{"compound": "BaMg2O3", "space_group": "Immm, No. 71", "method": "DD-r2SCANH with spin-orbit coupling", "Eg^dir − Eg (DD-r2SCANH) [eV]": 0.28}
{"compound": "DyCu3S3", "space_group": "R-3, No. 148", "method": "DD-r2SCANH", "remark": "4f levels left out", "Eg^dir − Eg (DD-r2SCANH) [eV]": 0.33}
{"compound": "La2ZrO5", "space_group": "Pnma, No. 62", "method": "DD-r2SCANH with spin-orbit coupling", "Eg^dir − Eg (DD-r2SCANH) [eV]": 0.00}
{"compound": "trigonal YOF", "method": "DD-r2SCANH with spin-orbit coupling", "Eg^dir − Eg (DD-r2SCANH) [eV]": 0.00}
{"compound": "Cu2AlBS4", "space_group": "I-4, No. 82", "method": "DD-r2SCANH with spin-orbit coupling", "Eg^dir − Eg (DD-r2SCANH) [eV]": 0.00}
{"compound": "Na2Sr2Si5O13", "space_group": "P-1, No. 2", "method": "DD-r2SCANH with spin-orbit coupling", "Eg^dir − Eg (DD-r2SCANH) [eV]": 0.00}
{"compound": "3R-CuInO2", "method": "DD-r2SCANH with spin-orbit coupling", "Eg^dir − Eg (DD-r2SCANH) [eV]": 0.93}
{"compound": "HfZr3O8", "space_group": "I-42m, No. 121", "method": "DD-r2SCANH with spin-orbit coupling", "Eg^dir − Eg (DD-r2SCANH) [eV]": 0.04}
{"compound": "NaLaZr2O6", "space_group": "Imm2", "method": "DD-r2SCANH with spin-orbit coupling", "Eg^dir − Eg (DD-r2SCANH) [eV]": 0.10}
{"compound": "InGa3O6", "space_group": "Cm, No. 8", "method": "DD-r2SCANH with spin-orbit coupling", "Eg^dir − Eg (DD-r2SCANH) [eV]": 0.28}
{"compound": "Na2Mg2Si5O13", "space_group": "C2/m, No. 12", "method": "DD-r2SCANH", "Eg^dir − Eg (DD-r2SCANH) [eV]": 0.04}
{"compound": "AgZn2GaS4", "space_group": "I-42m, No. 121", "method": "DD-r2SCANH with spin-orbit coupling", "Eg^dir − Eg (DD-r2SCANH) [eV]": 0.00}
{"compound": "TiSn3O8", "space_group": "Immm, No. 71", "method": "DD-r2SCANH with spin-orbit coupling", "Eg^dir − Eg (DD-r2SCANH) [eV]": 0.03}
{"compound": "Al4SbAs3", "space_group": "P-43m, No. 215", "method": "DD-r2SCANH with spin-orbit coupling", "Eg^dir − Eg (DD-r2SCANH) [eV]": 0.00}
{"compound": "wurtzite-kesterite Cu2ZnSiS4", "method": "DD-r2SCANH with spin-orbit coupling", "Eg^dir − Eg (DD-r2SCANH) [eV]": 0.00}
{"compound": "Sc2Ti2O7", "space_group": "Fd-3m", "method": "DD-r2SCANH", "Eg^dir − Eg (DD-r2SCANH) [eV]": 0.02}
{"compound": "Heusler Fe2TiSi", "method": "DD-r2SCANH", "Eg^dir − Eg (DD-r2SCANH) [eV]": 0.04}
{"compound": "BaLa2O4", "space_group": "Pnma, No. 62", "method": "DD-r2SCANH with spin-orbit coupling", "Eg^dir − Eg (DD-r2SCANH) [eV]": 0.12}
{"compound": "Cs2AgInCl6 double perovskite", "space_group": "Fm-3m", "method": "DD-r2SCANH with spin-orbit coupling", "Eg^dir − Eg (DD-r2SCANH) [eV]": 0.00}
{"compound": "wurtzite-derived Zn2PN3", "method": "DD-r2SCANH with spin-orbit coupling", "Eg^dir − Eg (DD-r2SCANH) [eV]": 0.82}
{"compound": "tetragonal SiS2", "method": "DD-r2SCANH", "Eg^dir − Eg (DD-r2SCANH) [eV]": 0.12}
{"compound": "InGaSeS2", "space_group": "Cmc2_1, No. 36", "method": "DD-r2SCANH with spin-orbit coupling", "Eg^dir − Eg (DD-r2SCANH) [eV]": 0.10}
{"compound": "Zn3In2O6", "space_group": "P1", "method": "DD-r2SCANH with spin-orbit coupling", "Eg^dir − Eg (DD-r2SCANH) [eV]": 0.00}
{"compound": "In2MoO6", "space_group": "P321, No. 150", "method": "DD-r2SCANH with spin-orbit coupling", "Eg^dir − Eg (DD-r2SCANH) [eV]": 0.00}